First-principles data

(111)-oriented Ag12Cu4TeBr15 surface (No. 217)
functional: r²SCAN
specific surface energy: 0.1 J m⁻²

(001)-oriented KZr4Ge4Sb2Te2 surface (No. 139)
functional: r²SCAN+rVV10
specific surface energy: 0.5 J m⁻²